DFT results

[r2SCAN+rVV10 with HSE06 band edges] film of monoclinic ZnSiO3(100) on c-BN(111)B: valence offset (film less substrate) = -4.42 eV, conduction offset (film less substrate) = -4.67 eV
[r2SCAN+rVV10 with HSE06 band edges] rock-salt NdS(100)/cubic IrP3(100) contact (remark: this method failed a lab check: a barrier's change between two metals on one substrate; 4f levels left out): electron barrier = 1.06 eV, hole barrier = -0.368 eV